Computed values

At the r2SCAN level, Co$_{5}$Ir$_{2}$ (R$\bar{3}$m, no. 166) ((0001) biaxial strain, ε = +2.25%) shows a calculated band gap of 0.00 eV.